crystal & space group & case & theory & remark & result \\
\hline
tetragonal PtNi$_2$Al$_3$ & P4/mmm, no. 123 & Al-site Cd (14-fold site), 1 in 12 & HISS & - & density of states within about 0.4 eV of the Fermi energy 0.258 states/eV per atom \\
Sc2Pt4AlSi & Amm2 & Ag substituting for Pt (next to 2 Al, 4 Pt, 4 Sc and 1 Si), 1 in 24 & PBEsol & - & density of states within about 0.4 eV of the Fermi energy 0.324 states/eV per atom \\
cubic Fe$_{13}$Si$_3$ & Pm$\bar{3}$m, no. 221 & - & SOGGA & - & density of states within about 0.4 eV of the Fermi energy 0.958 states/eV per atom; spin polarization ratio near the Fermi energy 14.61 %; maximum site-projected spin moment 2.409 μ_B \\
tetragonal V$_2$Ir$_3$Zn & P4/mmm, no. 123 & neutral vacancy on the vanadium sublattice, 24-atom cell & HSE06 & - & density of states within about 0.4 eV of the Fermi energy 0.487 states/eV per atom \\
La3Cu4P4 & Immm & - & WC & - & density of states within about 0.4 eV of the Fermi energy 0.386 states/eV per atom \\
hexagonal CuIn & P6$_3$/mmc, no. 194 & In-site Sn, 1 in 12 & HSE12s & doubtful & density of states within about 0.4 eV of the Fermi energy 0.335 states/eV per atom \\
orthorhombic ordered Si$_{0.5}$Ge$_{0.125}$Sn$_{0.375}$ & Pmm2, no. 25 & Si-site Ga (site 3 of 3), 1 in 16 & LDA & - & density of states within about 0.4 eV of the Fermi energy 0.172 states/eV per atom \\
monoclinic In$_3$SbTe$_2$ (IST) & C2/m, no. 12 & Te-site P, 1 in 10 & PBEsol & - & density of states within about 0.4 eV of the Fermi energy 0.305 states/eV per atom \\
tetragonal SrLa$_2$Ag & P4mm, no. 99 & - & r2SCAN & - & density of states within about 0.4 eV of the Fermi energy 1.157 states/eV per atom \\
rhombohedral Sr$_3$MgN & R$\bar{3}$m, no. 166 & N-site F, 1 in 7 & r2SCAN+D4 & - & density of states within about 0.4 eV of the Fermi energy 0.693 states/eV per atom \\
monoclinic MnFeSi$_2$ & P2$_1$, no. 4 & - & r2SCAN+rVV10 & - & density of states within about 0.4 eV of the Fermi energy 0.511 states/eV per atom; spin polarization ratio near the Fermi energy -55.10 %; maximum site-projected spin moment 2.048 μ_B \\
Ag3Hg & Pm-3m & Sn substituting for Hg, 1 in 8 & r2SCAN & - & density of states within about 0.4 eV of the Fermi energy 0.261 states/eV per atom \\
TiGa & P-1 & neutral Ga interstitial, 32-atom cell & PBEsol & doubtful: it relaxed to a cell whose proportions differ from the given one's by over 8% & density of states within about 0.4 eV of the Fermi energy 0.708 states/eV per atom \\
orthorhombic ordered Hf$_{0.25}$Ti$_{0.75}$TaSi & Amm2, no. 38 & - & r2SCAN & - & density of states within about 0.4 eV of the Fermi energy 0.525 states/eV per atom; mixing enthalpy with respect to I4/mmm TiTaSi and I4/mmm HfTaSi 8.869 meV/atom \\
hexagonal Hf$_2$Fe$_3$Sn & P6$_3$/mmc, no. 194 & - & r2SCAN & - & density of states within about 0.4 eV of the Fermi energy 0.572 states/eV per atom; spin polarization ratio near the Fermi energy -7.66 %; maximum site-projected spin moment 2.365 μ_B \\
Nb2WMo & F-43m & neutral Nb-on-Mo antisite, 32-atom cell & WC & - & density of states within about 0.4 eV of the Fermi energy 0.710 states/eV per atom \\